At the LDA level, Tl$_3$ClBr$_2$ (P-3m1) shows a V/N of 32.3 Å³ per atom. At the r²SCAN level, K3In2Br5 (I4/mmm) (+3.38% shear strain between [110] and [001]) shows a lowest q = 0 optical phonon frequency ν$_{opt}$ (minus sign if imaginary) of 11.93 cm⁻¹.